According to PBEsol ΔSCF on r2SCAN+rVV10 geometries, a surface Ru atom (bonded to 9 Ru, and to Cl and Si of the adsorbate; level with the adsorbate-free surface's top heavy atom) beside reacted SiCl4 (split into Cl3Si (on Ru) and Cl (on Ru)) on clean Ru(0001) (adsorbate coverage of 0.99 per nm²) (remark: its lab check passed, but had no case like this; other products may be lower) has a core-level Ru 3d5/2 binding energy (from the Fermi level, calibrated to one measured line) of 279.80 eV and a core-level Ru 3d5/2 binding-energy shift (relative to the substrate's own line) of -0.20 eV.